Computed values

[RPBE//rev-vdW-DF2] CH2CHCH2* + O* -> CH2CCH2* + OH* on Ir (111): ΔE‡ from the separately adsorbed reactants = 1.49 eV
[optB88-vdW//rev-vdW-DF2] Mo(CH3)F5* + H* -> MoF5* + CH4* on Mo (111) (remark: the same calculation in rev-vdW-DF2 missed its lab check; a much lower path may exist; further bonds break past the saddle): ΔE‡ from the separately adsorbed reactants = 1.10 eV